Calculated properties

G0W0 with spin-orbit coupling predicts that Ga3SbSe3 (space group R3m, #160) has a calculated bandgap energy of 0.96 eV.